DFT results

compound, space group, case, method, density of states N(E) averaged over approximately EF ± 0.4 eV [states/eV per atom]
Ta2NbN3, P3m1, -, DFT (PBEsol), 0.289
TiTa2NbO8, Immm, at p = 6 GPa, r2SCAN meta-GGA, 0.477